the AgAuSr(110) surface (Pnma) (4.0 Å thin film) was studied in HISS, where its DOS near EF (about ±0.2 eV) equals 0.223 states/eV per atom.
the F6KRh(11-20) surface (R-3m) (7.5 Å thin film) was studied in DFT (PBEsol), where its DOS near EF (about ±0.2 eV) equals 0.931 states/eV per atom, its near-EF spin polarization equals -100 % and its maximum local spin moment equals 0.920 μ_B.
Within r²SCAN+SOC, the Ca2Rh(101) surface (I4/mcm) (6.9 Å thin film) is found to have a DOS near EF (about ±0.2 eV) of 0.833 states/eV per atom.
Within DFT (r2SCAN), the CuFe2Ni3(110) surface (P4/mmm) (3.5 Å thin film) is found to have a DOS near EF (about ±0.2 eV) of 0.763 states/eV per atom, a near-EF spin polarization of -63.91 % and a maximum local spin moment of 3.330 μ_B.
the Co2CuSn4(10-11) surface (R-3m) (3.5 Å thin film) was studied in DFT (PBEsol) (remark: doubtful), where its DOS near EF (about ±0.2 eV) equals 0.844 states/eV per atom.
Within DFT (LDA), the Fe2NpSi2(100) surface (I4/mmm) (7.8 Å thin film) (remark: doubtful) is found to have a DOS near EF (about ±0.2 eV) of 2.038 states/eV per atom and a near-EF spin polarization of 71.43 %.
Within DFT (PBEsol), CoPd2 (I4/mmm) is found to have a DOS near EF (about ±0.2 eV) of 0.949 states/eV per atom, an avg. Fermi velocity vF of 3.820 10⁵ m/s, a near-EF spin polarization of -66.58 %, a modulus of rigidity (Hill average) of 90.91 GPa, a Young's modulus (Voigt–Reuss–Hill average) of 238.1 GPa and a stiffness matrix element C11 of 357.7 GPa.
A nanosheet of CrS6Ta2 (C2/m) (2-layer stack) was studied in r²SCAN+D3(BJ), where its DOS near EF (about ±0.2 eV) equals 0.266 states/eV per atom, its near-EF spin polarization equals -48.07 % and its maximum local spin moment equals 2.654 μ_B.
the AlCaPt2Si(100) surface (P4/nmm) (8.3 Å thin film) was studied in DFT (r2SCAN), where its DOS near EF (about ±0.2 eV) equals 0.447 states/eV per atom.
the LiO3(010) surface (Imm2) (9.9 Å thin film) was studied in DFT (PBEsol), where its DOS near EF (about ±0.2 eV) equals 0.193 states/eV per atom.
Within DFT (r2SCAN), the Al3CuNb2(10-10) surface (P63/mmc) (13.3 Å thin film) is found to have a DOS near EF (about ±0.2 eV) of 0.435 states/eV per atom.
A film with its surfaces parallel to the (100) planes of LaP2PdRh (~8 Å thick, indexed on the ordered crystal's axes) was studied in LDA+U, where its DOS near EF (about ±0.2 eV) equals 0.623 states/eV per atom.
A film with its surfaces parallel to the (001) planes of AuCu8Ni2 (thickness ≈ 11 Å, indices referred to the ordered cell, Li substituted for the outermost Cu) was studied in DFT (PBEsol), where its DOS near EF (about ±0.2 eV) equals 0.480 states/eV per atom.
Within DFT (LDA), Ti3MoAl2 (P-3m1) is found to have a DOS near EF (about ±0.2 eV) of 0.455 states/eV per atom.
the Al3Ir(100) surface (Pnma) (10.6 Å thin film) was studied in sX-LDA, where its DOS near EF (about ±0.2 eV) equals 0.408 states/eV per atom.
Within r²SCAN+rVV10+SOC, N3Ti2Zr2 (C2/m) is found to have a DOS near EF (about ±0.2 eV) of 0.460 states/eV per atom.
The (111) surface of V (Im-3m) (16.2 Å film) was studied in DFT (r2SCAN), where its DOS near EF (about ±0.2 eV) equals 1.602 states/eV per atom.
MgLaPdAg (R3m) was studied in r²SCAN+rVV10, where its DOS near EF (about ±0.2 eV) equals 0.527 states/eV per atom and its avg. Fermi velocity vF equals 5.426 10⁵ m/s.
the Fe2Pd8Sb(110) surface (C2/m) (7.6 Å thin film) was studied in hybrid DFT (HSE06), where its DOS near EF (about ±0.2 eV) equals 0.278 states/eV per atom, its near-EF spin polarization equals -18.03 % and its maximum local spin moment equals 3.596 μ_B.
Within HSE03, NbSe6Zr2 (C2/m) is found to have a DOS near EF (about ±0.2 eV) of 0.305 states/eV per atom.
Within MS-B86bl, a nanosheet of Mo2ReSe6 (Cm) (1-layer-thick film) is found to have a DOS near EF (about ±0.2 eV) of 0.461 states/eV per atom.
the AlCuPdZn(110) surface (F-43m) (10.6 Å thin film) was studied in DFT (PBEsol) (remark: doubtful: the k-mesh, or the interpolation on it, may be too coarse), where its DOS near EF (about ±0.2 eV) equals 0.324 states/eV per atom.
A (100) film of Ta2WMo6 (about 12 Å thick (on the ordered crystal's own axes), with Nb for the outermost Mo) was studied in N12, where its DOS near EF (about ±0.2 eV) equals 0.618 states/eV per atom.
the Ga3NbTi4(101) surface (I4/mcm) (9.0 Å thin film) was studied in DFT (r2SCAN), where its DOS near EF (about ±0.2 eV) equals 0.796 states/eV per atom, its near-EF spin polarization equals 2.72 % and its maximum local spin moment equals 1.194 μ_B.
the BaLaP2Pd2(11-20) surface (P-3m1) (6.3 Å thin film) was studied in r²SCAN+SOC, where its DOS near EF (about ±0.2 eV) equals 0.663 states/eV per atom.
Within DFT (PBEsol), the LiO6RuSr2(100) surface (I4/m) (8.2 Å thin film) is found to have a DOS near EF (about ±0.2 eV) of 0.468 states/eV per atom, a near-EF spin polarization of 75.86 % and a maximum local spin moment of 0.843 μ_B.
Within DFT (r2SCAN), the Al3PdSi2Y3(10-10) surface (P-62m) (17.8 Å thin film) is found to have a DOS near EF (about ±0.2 eV) of 0.348 states/eV per atom.
Within r²SCAN+SOC, the (101) surface of Ti3Ru2Cu (P4/mmm) (8.7 Å film) is found to have a DOS near EF (about ±0.2 eV) of 0.893 states/eV per atom.
Within DFT (r2SCAN), the CuLaZr(100) surface (Cmcm) (10.1 Å thin film) is found to have a DOS near EF (about ±0.2 eV) of 1.066 states/eV per atom.
Within WC, the InRuZr(001) surface (Cmcm) (11.0 Å thin film) is found to have a DOS near EF (about ±0.2 eV) of 0.873 states/eV per atom.
Within hybrid DFT (HSE06), the AlCo2Mo(110) surface (P4/mmm) (9.5 Å thin film) is found to have a DOS near EF (about ±0.2 eV) of 0.486 states/eV per atom.
Within hybrid DFT (HSE06), a film with its surfaces parallel to the (10-10) planes of CN2Nb6 (~9 Å thick, indexed on the ordered crystal's axes) is found to have a DOS near EF (about ±0.2 eV) of 0.488 states/eV per atom.